Compound; Symmetry; System; Functional; Remark; Calculated largest gap near E_F [eV]
silver rhodium fluoride AgRhF4; Cmmm, orthorhombic; Pd atom occupying a Rh lattice site, 12.5% Pd substitution; DFT-HSE06; doubtful; 1.148